At the EAM (force field) level, L10 NiPd shows a bulk modulus K of 155 GPa. According to r2SCAN, Li3ClI2 (Imm2) (+1.5% biaxial strain in the (001) plane) has a lowest zone-center optical phonon frequency (negative if imaginary) of 48.00 1/cm, a direction-averaged optical dielectric constant of 2.893 and a n_avg (long-wavelength limit, mean over directions) of 1.701. At the optB86b-vdW level, Zn4RhNi (I4/mmm) shows an E_form of -0.2 eV/atom. According to r2SCAN0, Cu2ZnSnS4 (I-42m) (+3% uniaxial strain along [100]) has a calculated lowest direct bandgap of 1.940 eV. According to r2SCAN+rVV10, V₃PtS₃Se₅ (P3m1) has a net magnetization of 0.3 μB per atom. At the r2SCAN+rVV10 level, TaWSe3S (Pm) shows a density of states within about 0.4 eV of the Fermi energy of 0.463 states/eV per atom. According to r2SCAN+SOC, Au₃VS₃Se (R3m) has a calculated lowest direct bandgap of 0.891 eV. According to vdW-DF-cx, Ca₂Au₂PSb (P3m1) has a density of states within about 0.2 eV of the Fermi energy of 0.190 states/eV per atom. According to PET-OMat-S (machine-learned potential), Cu₄SnSiS₆ (Cm) (-3.6% biaxial strain parallel to (001)) has an E(ε) − E(0) of 21.13 meV/atom and a ⟨σ_∥⟩ (tension positive) of -5.156 GPa. At the optB88-vdW level, SrRuTeO₆ (P312) (P = 10 GPa) shows an average volume per atom of 13 A^3/atom. According to HSE06, CoNi₃Ag₂ (P2/m) (in the unit cell of CoNi₃Cu₂) has a calculated band gap of 0.0 eV. According to PBEsol, Al₄N₃P (Cm) has an average volume per atom of 13 A^3/atom. At the HSE06 level, Zr2TaRh (P4/mmm) (on the lattice of Ti2TaRh) shows a density of states within about 0.2 eV of the Fermi energy of 0.611 states/eV per atom and a mean carrier speed at the Fermi energy of 5.246 10⁵ m/s. According to r2SCAN, TaSi₃CGe₃ (R3m) has an average volume per atom of 19 A^3/atom. At the HSE06 level, CaMg2Bi2 (P-3m1) (-1.5% biaxial strain in the (0001) plane) shows a calculated lowest direct bandgap of 1.240 eV. At the PBEsol level, V₆Nb (R-3) (in the unit cell of Ta₆Nb) shows a lowest zone-center optical phonon frequency (negative if imaginary) of 27.78 1/cm.